First-principles data

A neutral vacancy on the oxygen sublattice (site 6 of 8) in ordered Mg0.5Cd0.25Zn0.25O [P1] (32-atom cell, from the pure elements) was studied in PBE, where its formation energy equals 4.72 eV.

Neutral interstitial copper in ordered Zn2Ge0.5Si0.5O4 [I-4] (28-atom cell, from the pure elements) was studied in LAK (remark: doubtful: it includes the strain energy of another functional's geometry), where its formation energy equals 4.41 eV.

Within MACE-MPA-0 (machine-learned potential), a neutral Si-on-Ge antisite in GeSi2O6 [C2] (36-atom cell, from the pure elements) is found to have a formation energy of -3.55 eV.

Within PBE, a neutral native oxygen interstitial in zincite (ZnO) (36-atom cell, O-rich) is found to have a formation energy of 1.81 eV.

A neutral native mercury interstitial in ordered Mg0.5Hg0.5Te [R3m] (28-atom cell, from the pure elements) was studied in LAK (remark: doubtful: it includes the strain energy of another functional's geometry), where its formation energy equals 1.88 eV.

A neutral aluminum-on-phosphorus antisite (next to 3 Al and 1 Ga) in gallium aluminum phosphide (GaAl5P6) [C222] (24-atom cell, from the pure elements) was studied in PBE, where its formation energy equals 3.69 eV.

Within PBE, a neutral vacancy on the oxygen sublattice (next to 1 Si) in ordered ZrSi0.5Ge0.5O4 [I-4] (24-atom cell, from the pure elements) (remark: doubtful: it includes the strain energy of another functional's geometry) is found to have a formation energy of 5.56 eV.

A neutral tin-on-silicon antisite in ordered Si0.5Ge0.25Sn0.25 [P-4m2] (under +2.4% of biaxial strain in the (001) plane, 32-atom cell, from the pure elements) was studied in MACE-MPA-0 (machine-learned potential), where its formation energy equals 0.11 eV.

A neutral vacancy on the nitrogen sublattice (site 1 of 4) in Al3N2P [P3m1] (36-atom cell, from the pure elements) was studied in LDA (remark: doubtful: it includes the strain energy of another functional's geometry), where its formation energy equals 6.32 eV.

Within LDA, a neutral sulfur-on-selenium antisite (site 4 of 4) in ordered W0.5Mo0.5SSe [P1] (24-atom cell, from the pure elements) (remark: doubtful: it includes the strain energy of another functional's geometry) is found to have a formation energy of -0.51 eV.

A neutral zirconium-on-hafnium antisite in hafnium zirconium aluminum carbide (HfZr2AlC4) [Pmmm] (32-atom cell, from the pure elements) was studied in PET-OMAD-S (machine-learned potential), where its formation energy equals 0.17 eV.

A neutral Be vacancy (6-fold site) in Be3CS [P3m1] (under -1.2% of biaxial strain in the (0001) plane (on the ordered crystal's own axes), 35-atom cell, from the pure elements) was studied in PBE+D3 (remark: doubtful: it includes the strain energy of another functional's geometry), where its formation energy equals 1.74 eV.

Within PBE, a neutral native arsenic interstitial in Tl3AsSe3 [R3m] (28-atom cell, from the pure elements) is found to have a formation energy of 1.18 eV.

A neutral vacancy on the antimony sublattice (site 2 of 2) in ordered Ga0.75Al0.25As0.5Sb0.5 [P3m1] (32-atom cell, from the pure elements) was studied in MACE-MPA-0 (machine-learned potential), where its formation energy equals 1.87 eV.

A neutral vacancy on the nitrogen sublattice (site 1 of 8) in GeSi2N4 [Pm] (28-atom cell, from the pure elements) was studied in PBEsol (remark: doubtful), where its formation energy equals 4.29 eV.

A neutral Ti interstitial in Zr3TiO8 [I-42m] (24-atom cell, from the pure elements) was studied in PBE (remark: doubtful: it includes the strain energy of another functional's geometry), where its formation energy equals 1.58 eV.

A neutral vacancy on the arsenic sublattice (next to 1 Al and 3 In) in ordered In0.6Ga0.2Al0.2As [Cm] (30-atom cell, from the pure elements) was studied in LDA (remark: doubtful: it includes the strain energy of another functional's geometry), where its formation energy equals 2.54 eV.

A neutral Nb vacancy in NbO [Pm-3m] (24-atom cell, O-rich) was studied in PBEsol, where its formation energy equals -2.24 eV.

A neutral vacancy on the aluminum sublattice in cadmium indium aluminum oxide (CdInAlO4) [R3m] (28-atom cell, from the pure elements) was studied in PET-OMat-S+D3(BJ) (machine-learned potential), where its formation energy equals 11.63 eV.

Within LDA, a neutral tellurium-on-selenium antisite (next to 1 Bi and 2 Sb) in ordered BiSbSe1.5Te1.5 [P1] (30-atom cell, from the pure elements) (remark: doubtful: it includes the strain energy of another functional's geometry) is found to have a formation energy of 0.20 eV.

Within PBE+D3(BJ), a neutral vacancy on the antimony sublattice (site 1 of 3) in BiSb3Se3Te3 [Cm] (30-atom cell, from the pure elements) is found to have a formation energy of 2.09 eV.

A neutral vacancy on the silicon sublattice in ordered TiSi0.5Ge0.5 [Pmmm] (32-atom cell, from the pure elements) was studied in PET-OMat-S (machine-learned potential), where its formation energy equals 1.79 eV.

Within PET-OMat-S (machine-learned potential), neutral interstitial copper in tungsten vanadium sulfide (WVS4) [P-6m2] (24-atom cell, from the pure elements) (remark: doubtful: it includes the strain energy of another functional's geometry) is found to have a formation energy of 0.44 eV.

A neutral Zr-on-Ti antisite in ZrTi3N4 [Pm-3m] (32-atom cell, from the pure elements) was studied in AM05 (remark: doubtful: it includes the strain energy of another functional's geometry), where its formation energy equals 0.03 eV.